Calculated properties

| Compound | System | Method | Remark | Result |
|---|---|---|---|---|
| adsorbate-free α-quartz SiO2(0001) slab capped by siloxane linkages | reaction H2S → SH* + H* (dissociative adsorption), periodic cell with a 1.44 nm² cross section | HSE06-D3(BJ)//r²SCAN+rVV10 with a CCSD(T) cluster correction | not checked against measurements | adsorption energy before reaction (negative if bound) -0.21 eV |
| clean Si(111)-2x2, adatom model | reaction Ge2H6(g) → GeH3* + GeH3* (dissociative adsorption; GeH3 goes to the Si rest atom and GeH3 to the Si adatom) at an adatom and the nearest rest atom (bare Si and bare Si), 1.54 nm² slab cell | HSE06-D3(BJ)//r²SCAN+rVV10 | not checked against measurements | adsorption energy before reaction (negative if bound) -0.58 eV; reaction energy (from the separated reactants to the product) -2.47 eV |
| hydrogen-passivated Ge(100)-2×1 surface with one hydrogen atom on each dimer atom | etch step (*Ge)2(*GeH)GeH + HCl(g) → (*Ge)2GeHCl + *GeH2 (HCl breaking the Ge-Ge dimer bond), periodic slab with a lateral area of 1.28 nm² | r²SCAN+rVV10 | not checked against measurements | adsorption energy before reaction (negative if bound) -0.16 eV; reaction energy (from the separated reactants to the product) -0.57 eV |
| β-Si3N4(0001) with mixed NH2 (6.0 per nm²) and NH (6.0 per nm²) termination | reaction N-Ta(NMe2)4* + NH3 → N-Ta(NH2)(NMe2)3* + HNMe2 (co-reactant's ligand exchange; following N-H* + Ta(NMe2)5 → N-Ta(NMe2)4* + HNMe2; the grafted Ta is bonded to one NH of the surface), 1.50 nm² slab cell | RPBE//r²SCAN+rVV10 | not checked against measurements | adsorption energy before reaction (negative if bound) 0.08 eV; reaction energy (from the separated reactants to the separated products) -0.48 eV; reaction energy (from the separated reactants to the separated products, at the best site found) -0.63 eV; reaction energy (from the separated reactants to the adsorbed products, before desorption) 0.39 eV; desorption energy of the gaseous product -0.87 eV |
| hydroxylated anatase TiO2(001), with 4.7 terminal OH per nm² | reaction OH* + aniline → NHPh* + H2O (surface group's replacement), 1.28 nm² cell | HSE06-D3(BJ)//r²SCAN+rVV10 | not checked against measurements | adsorption energy before reaction (negative if bound) -1.19 eV; reaction energy (from the separated reactants to the separated products) 0.28 eV; reaction energy (from the separated reactants to the adsorbed products, before desorption) 0.03 eV; desorption energy of the gaseous product 0.26 eV |
| otherwise pristine GaP(001)-2×4 in the mixed-dimer model | reaction H2(g) + CH3* → H* + CH4(g) (exchange with a surface group; the molecule's H atom bonds to the surface group's C atom, and the rest of the molecule stays on the surface) at a surface Ga atom, adjacent P-H group, surface supercell of 2.36 nm² | RPBE//r²SCAN+rVV10 | not checked against measurements | adsorption energy before reaction (negative if bound) 0.04 eV; reaction energy (from the separated reactants to the separated products) -0.48 eV; reaction energy (from the separated reactants to the adsorbed products, before desorption) -0.42 eV; desorption energy of the gaseous product -0.06 eV |
| 4H-SiC(000-1) with bilayer-height steps and H termination away from the reaction site | reaction SiH3Cl(g) → SiH3* + Cl* (dissociative adsorption; SiH3 goes to the C atom and Cl to the Si atom) at an atom of a step's edge and a top atom bonded to it (bare Si and bare C), 2.62 nm² slab cell | HSE06-D3(BJ)//r²SCAN+rVV10 | not checked against measurements | adsorption energy before reaction (negative if bound) -0.53 eV; reaction energy (from the separated reactants to the product) -3.57 eV |
| Si0.5Ge0.5(100)-(2×1), with one H on each dimer atom | etch step (*Ge)(*GeH)(*Si)SiH + HCl(g) → (*Ge)(*GeH)(*Si)SiCl + H2(g) (HCl replacing H), at a site where one Si atom starts bonded to H at 1.49, Si at 2.36, Ge at 2.40, Ge at 2.45 Å, 1.22 nm² cell | ωB97M-V//r²SCAN+rVV10 with a CCSD(T) cluster correction | not checked against measurements; one random arrangement of the alloy | adsorption energy before reaction (negative if bound) -0.18 eV; reaction energy (from the separated reactants to the separated products) -0.78 eV; reaction energy (from the separated reactants to the adsorbed products, before desorption) -0.83 eV; desorption energy of the gaseous product 0.05 eV |
| hydroxylated hexagonal La2O3(0001) surface with 10.0 OH/nm² | reaction O-H* + ZrCp(NMe2)3 → O-Zr(C5H5)(NMe2)2* + HNMe2 (first ligand exchange), 1.20 nm² slab cell | rev-vdW-DF2//r²SCAN+rVV10 | not checked against measurements | adsorption energy before reaction (negative if bound) -1.12 eV; reaction energy (from the separated reactants to the separated products) -1.13 eV; reaction energy (from the separated reactants to the separated products, at the best site found) -1.63 eV; reaction energy (from the separated reactants to the adsorbed products, before desorption) -1.57 eV; desorption energy of the gaseous product 0.44 eV |
| otherwise clean GaN(10-10) | reaction N2H4(g) + H* → N2H3* + H2(g) (exchange with a surface group; the molecule's H atom bonds to the surface group's H atom, and the rest of the molecule stays on the surface) at a surface Ga atom, 1.32 nm² cell | ωB97M-V//r²SCAN+rVV10 | not checked against measurements | adsorption energy before reaction (negative if bound) -2.14 eV; reaction energy (from the separated reactants to the separated products) -1.16 eV; reaction energy (from the separated reactants to the adsorbed products, before desorption) -1.33 eV; desorption energy of the gaseous product 0.18 eV |
| hydroxylated rutile SnO2(110) with terminal OH at 4.7 nm⁻² and bridging OH at 4.7 nm⁻² | reaction (O)2Sn(NMe2)2* + H2O → (O)2Sn(NMe2)(OH)* + HNMe2 (co-reactant's ligand exchange; following O-H* + Sn(NMe2)4 → O-Sn(NMe2)3* + HNMe2 and then O-H* + O-Sn(NMe2)3* → (O)2Sn(NMe2)2* + HNMe2; the grafted Sn is bonded to two O of the surface), 1.29 nm² slab cell | HSE06-D3(BJ)//r²SCAN+rVV10 | not checked against measurements; sensitive to the slab's thickness; the starting fragment isn't quite the equation's | adsorption energy before reaction (negative if bound) -0.73 eV; reaction energy (from the separated reactants to the separated products) -0.11 eV; reaction energy (from the separated reactants to the separated products, at the best site found) -0.07 eV; reaction energy (from the separated reactants to the adsorbed products, before desorption) -1.01 eV; desorption energy of the gaseous product 0.90 eV |
| bare (110) facet of RuAl | etch step HF(g) → F (on 1 Al) + H (on 1 Al and 2 Ru) (HF breaking its H-F bond), lateral cell area of 1.00 nm² | rev-vdW-DF2//r²SCAN+rVV10 | not checked against measurements; its electronic state is in doubt; r2SCAN+rVV10's magnetism here may be an artefact | adsorption energy before reaction (negative if bound) -0.25 eV; reaction energy (from the separated reactants to the product) -1.50 eV |
| hydroxylated α-Al2O3(0001), with 15.3 bridging OH per nm² | reaction O-H* + SiH4 → O-SiH3* + H2 (first ligand exchange), 1.37 nm² cell | r²SCAN+rVV10 | not checked against measurements | adsorption energy before reaction (negative if bound) -0.29 eV; reaction energy (from the separated reactants to the separated products) 0.73 eV; reaction energy (from the separated reactants to the separated products, at the best site found) -1.00 eV; reaction energy (from the separated reactants to the adsorbed products, before desorption) 0.64 eV; desorption energy of the gaseous product 0.10 eV |
| hydroxylated m-HfO2(-111) with 2.3 terminal and 2.3 bridging OH groups per nm² | reaction (O)2Hf(NMe2)2* + H2O → (O)2Hf(NMe2)(OH)* + HNMe2 (co-reactant's ligand exchange; following O-H* + Hf(NMe2)4 → O-Hf(NMe2)3* + HNMe2 and then O-H* + O-Hf(NMe2)3* → (O)2Hf(NMe2)2* + HNMe2; the grafted Hf is bonded to four O of the surface), 1.31 nm² slab cell | rev-vdW-DF2//r²SCAN+rVV10 | not checked against measurements | adsorption energy before reaction (negative if bound) -1.31 eV; reaction energy (from the separated reactants to the separated products) -0.46 eV; reaction energy (from the separated reactants to the adsorbed products, before desorption) -1.56 eV; desorption energy of the gaseous product 1.10 eV |